MnInNO (Pmc2_1, No. 26) by r2SCAN meta-GGA (remark: not the ground state) => density of states within about 0.2 eV of the Fermi level 0.128 states/eV per atom, spin polarisation near the Fermi level 72.78 %, largest spin moment on one atom 4.129 μB
In5As2Sb3 (R3m, No. 160), +1.5% biaxial strain parallel to (11-20), zero out-of-plane strain by r2SCAN meta-GGA => lowest optical phonon at the zone centre (negative if imaginary) 27.45 cm⁻¹